Computed values

1. F2 Li2 S1 Sr2 Te1 in P4mm: DFT-LDA atomic volume 18.4 Å3/atom
2. C5 N4 in R3c: PET-OMat-S+D3(BJ) (machine-learned potential) atomic volume 14.6 Å3/atom
3. Ga1 Ni3 Pt2 in Cmmm: r2SCAN meta-GGA atomic volume 12.6 Å3/atom
4. Al4 Co2 Rh1 Ru1 in I4/mmm, under biaxial strain of -0.75% in the (001) plane: HSE06 hybrid DFT atomic volume 12.0 Å3/atom
5. Al3 As1 In1 Sb3 in P3m1, under biaxial strain of -1% in the (11-20) plane: PET-MAD-S 1.6 (machine-learned potential) atomic volume 28.7 Å3/atom
6. Ag1 Sc6 Se1 Te1 in P-62m: MACE-MPA-0 (machine-learned potential) atomic volume 21.7 Å3/atom
7. Ag7Ni2 in I4/mmm, started as I4/mmm: DFT (PBEsol) atomic volume 15.2 Å3/atom
8. TiTa2Mo in Fm-3m: DFT (PBEsol) atomic volume 16.6 Å3/atom